Computed values

Crystal, System, Method, Shortest bond from adsorbate N to surface Hf [Å]
"pyridine adsorbed on hydroxylated monoclinic HfO2(001), with 7.6 bridging OH per nm²", "coverage 0.95 per nm², intact", r2SCAN+rVV10, 2.42